Compound; Symmetry; System; Functional; Remark; Surface energy [J/m^2]
Mo3AlGa3Mn2BeMgO16; P3m1, no. 156; (0001) surface plane; r2SCAN; may be polar; 1.23